[ωB97M-V//ωB97X-D3(BJ)] gas-phase dissociative electron attachment e⁻ + GeMe3(vinyl) → GeMe3 + C2H3⁻ (remark: not checked against measurements): thermochemical threshold energy at 0 K = 3.08 eV
[r2SCAN+rVV10//rev-vdW-DF2] the reaction SiO* → O* + Si* on Ru(10-15) (remark: not checked against measurements): reaction energy (each species adsorbed separately) = -0.21 eV
[RPBE-D3//r2SCAN+rVV10] adsorbed Mo(C6H6)2 on CH3-terminated amorphous SiO2, with 4.1 CH3 per nm² bonded to surface Si, coverage 0.69 per nm², intact (remark: not checked against measurements; one small patch, and a learned potential made the glass): adsorption energy (negative if bound) = -0.58 eV
[DFT-r2SCAN] Co substituting for Si at the coincidence interface of B20 CoSi(001) with Ta-terminated WC-type TaN(0001), one antisite atom per 1.54 nm², matched at 8:21 surface cells, rotated by 0°, TaN strained by -0.5% and -1.5% (remark: not checked against measurements; an idealized interface, with no sites tried inside the TaN; the host has moments that may be an artifact; the interface was relaxed in a higher electronic state): segregation energy from a substitutional site in bulk CoSi (negative if bound) (most stable site) = -1.20 eV